Task: estimate the DFT-r2SCAN result for a neutral vacant Zn site (Vac_Zn) (site 1 of 4) in Zn₂HgSSe₂ (No. 6) (24-atom supercell).
Answer: mean outward relaxation of the nearest neighbours around the defect -0.052 Å and max. displacement of host atoms 0.132 Å

Q: What does DFT-r2SCAN give for a neutral Hf-on-Ta antisite in Hf2TiTaN (P4/mmm) (30-atom cell)?
A: The mean outward relaxation of the nearest neighbours around the defect is 0.025 Å and the max. displacement of host atoms is 0.041 Å.

Task: estimate the DFT-r2SCAN result for a neutral vacant Sn site (Vac_Sn) (site 3 of 3) in Sn₃Ge₁₂Si (No. 156) (48-atom supercell).
Answer: mean outward relaxation of the nearest neighbours around the defect -0.535 Å and max. displacement of host atoms 0.587 Å

Q: What does DFT-r2SCAN give for a neutral Hg vacancy (site 3 of 4) in CdHg4Zn3S8 (P3m1) (48-atom cell)?
A: The mean outward relaxation of the nearest neighbours around the defect is -0.205 Å and the max. displacement of host atoms is 0.264 Å.

Task: estimate the r²SCAN+rVV10 result for a neutral vacant Mo site (Vac_Mo) (site 1 of 2) in Mo₂WTaS₈ (No. 6) (24-atom supercell).
Answer: mean outward relaxation of the nearest neighbours around the defect 0.032 Å and max. displacement of host atoms 0.425 Å

Q: What does DFT-r2SCAN give for a neutral vacant O site (Va_O) (next to 1 V and 2 W) in VTiW₂O₈ (No. 25) (24-atom supercell)?
A: The mean outward relaxation of the nearest neighbours around the defect is -0.394 Å and the max. displacement of host atoms is 0.686 Å.

Task: estimate the DFT-r2SCAN result for neutral Al on the As site (Al_As) (site 3 of 5) in Al₂Ga₅As₅Sb₂ (No. 1) (28-atom supercell).
Answer: mean outward relaxation of the nearest neighbours around the defect 0.047 Å and max. displacement of host atoms 0.113 Å

Q: What does DFT-r2SCAN give for a neutral vacant Zn site (Vac_Zn) in ZnCN₂ (No. 166) (32-atom supercell)?
A: The mean outward relaxation of the nearest neighbours around the defect is 0.146 Å and the max. displacement of host atoms is 0.152 Å.